Within a mean-field microkinetic model on r2SCAN+rVV10//rev-vdW-DF2 (worse than guessing on published processes), molybdenum thermal ALD on the Mo(110) surface by alternating Mo(C6H6)(CO)3 and (CH3)3CNH2 pulses (doses: 10 Pa for 2 s then 100 Pa for 10 s, with 5 s purges) (remark: this model missed its lab check; the model has no sink for the precursor's carbon, so any that stays limits growth; no growth of Mo, with solid C favoured; that may be false, as this functional puts deposition too far uphill; the precursor alone deposits more if its residues can form a compound) is found to have a net Mo growth per cycle (400 °C) of 0.011 atoms/nm².
thermal ALD MoSi2 from Mo(C6H6)2 + SiH3N(CH3)2 (in that order) on Mo/Si-terminated tetragonal MoSi2(110) (doses: 10 Pa for 2 s then 100 Pa for 10 s, with 5 s purges) was studied in a mean-field microkinetic model on r2SCAN+rVV10//rev-vdW-DF2 (worse than guessing on published processes) (remark: this model missed its lab check; the model has no sink for the precursor's carbon, so any that stays limits growth; no growth of MoSi2, with solid C favoured; that may be false, as this functional puts deposition too far uphill), where its net Mo growth per cycle (200 °C) equals 0.0062 atoms/nm², its net Si growth per cycle (200 °C) equals 0.012 atoms/nm², its net Mo growth per cycle (300 °C) equals 0.00 atoms/nm², its net Si growth per cycle (300 °C) equals 0.00 atoms/nm², its net Mo growth per cycle (400 °C) equals 0.00 atoms/nm² and its net Si growth per cycle (400 °C) equals 0.00 atoms/nm².
Within a mean-field microkinetic model on r2SCAN+rVV10//rev-vdW-DF2 (worse than guessing on published processes), thermal ALD of Mo5Si3 on Si-terminated Mo5Si3(110) from MoO2Br2, then SiH3CH3 (doses: 10 Pa for 2 s then 100 Pa for 10 s, with 5 s purges) (remark: this model missed its lab check; some by-products' volatility is assumed; saturation is unsure, as dense layers rebuild the surface; no growth of Mo5Si3, with solid C favoured; that may be false, as this functional puts deposition too far uphill; not yet steady) is found to have a net Mo growth per cycle (300 °C) of 0.00 atoms/nm² and a net Si growth per cycle (300 °C) of 0.00 atoms/nm².
Within a mean-field microkinetic model on rev-vdW-DF2 (worse than guessing on published processes), Mo(CO)6/H2/NH3 thermal ALD of Mo2N on Mo/N-terminated β-Mo2N(001) (doses: 10 Pa for 2 s then 100 Pa for 10 s then 100 Pa for 10 s, with 5 s purges) (remark: this model missed its lab check; the model lacks some of a nitride's states, so a lack of growth may be false; growth from the precursor alone may be false; the model has no sink for the precursor's carbon, so any that stays limits growth; saturation is unsure, as dense layers rebuild the surface; unlimited, CVD-like growth from an endless supply of gas, off the film's composition, with solid C favoured; the amount may depend on the film's assumed reach) is found to have a net Mo growth per cycle (300 °C) of 40 atoms/nm² and a net N growth per cycle (300 °C) of 40 atoms/nm².